Calculated properties

With ωB97M-V/C-PCM//B3LYP-D4, we obtain for the aqueous cleavage of the As-O bond of As(OH)2-OAs(OH)2 (a cluster model of the native oxide of a III-V compound of As) by acid hydrolysis with H3O⁺ (explicit solvation by 3 further H2O, 1 mol dm⁻³ etchant, by an associative mechanism) (remark: this method missed its lab check; probably too high, as the hydronium must stay beside the bond) a Gibbs energy barrier at 25 °C (largest rise from the reactants or any minimum reached first) of 82.7 kJ/mol and a log10 of the Eyring rate per bond in s⁻¹ (25 °C, 1 mol/L of etchant) of -1.7.
With RPBE//rev-vdW-DF2, we obtain for CH2CCH* + O* -> CH2CC* + OH* on Ir (211) an activation barrier from the separately adsorbed reactants of 1.84 eV.
With r2SCAN+rVV10 on rev-vdW-DF2 geometries, we obtain for an ordered monolayer of the thiol C12H26S (R-SH → RS* + ½ H2, R = dodecyl) on bare Ta(110) substrate (coverage 5.21 molecules nm⁻², 2 per surface cell) (remark: this kind of calculation missed its lab check; such changes were mostly too negative) a change in work function on coating of -2.57 eV.
Calculations on a vacancy on the silicon sublattice (V_Si) in W5Si3 (No. 140) (Wyckoff position 4a of Si) with r2SCAN + defect scattering theory (remark: not checked against measurements; spin-orbit coupling would change it) yield a residual resistivity in the dilute limit (averaged over directions) of 16.1 μΩ cm per at.%, a residual resistivity in the dilute limit (along a) of 14.5 μΩ cm per at.% and a residual resistivity in the dilute limit (along c) of 19.2 μΩ cm per at.%.
With r2SCAN+rVV10, we obtain for the reaction SiH2(g) + Cl* → SiH2Cl* (insertion in a surface bond) at a surface Si atom on Cl-covered Si(001)-2×1 (2.36 nm² cell) a length of the new Si-Si bond in the product of 2.36 Å and a length of the new Si-Cl bond in the product of 2.04 Å.
With DD-PBE0 on HSE06 geometries, we obtain for a native phosphorus interstitial (P_i) in InP (charge +2, spin 1/2, about C3v symmetry, nucleus: P with 1 P at 2.34 Å and 4 In at 2.63 to 2.75 Å, 2.34 Å from the atom with the most spin, mean of 3 alike) (remark: this charge is never the stable one; the isotropic part lacks core polarization) an isotropic ³¹P hyperfine coupling a of 55.9 MHz and an axial ³¹P hyperfine coupling b (A∥ = a + 2b) of 24.2 MHz.
Calculations on thermal atomic layer deposition of Rh on Rh(211) using [RhCl(PF3)2]2 and CH3OH (doses: 10 Pa for 2 s then 100 Pa for 10 s, with 5 s purges) with a mean-field microkinetic model on optB88-vdW//rev-vdW-DF2 (worse than guessing on published processes) (remark: this model missed its lab check; every site acts as a step edge in the model; near this end, growth that counts as self-limited may still rise with the dose; near this end, growth may be false, as it's under a layer whose volatility is assumed) yield a lowest temperature of the ALD window (scanned from 50 to 400 °C) of 325 °C.
Calculations on Pt (No. 225) with r2SCAN (remark: run without spin, though r2SCAN would give the crystal moments) yield a bulk modulus (uniform strain with no internal relaxation) of 271 GPa.